First-principles data

| formula | theory | result |
|---|---|---|
| (101̄4) GB in Ru (model 2) | r2SCAN (VASP, on a learned potential's structure, mesh ang: 32) | interfacial energy of the grain boundary 1.91 J/m^2 |
| Σ3 (110) twist boundary in copper | r2SCAN | interfacial energy of the grain boundary 0.822 J/m^2; GB expansion e_GB 0.125 Å; grain boundary specific resistivity 0.117 fΩ m² |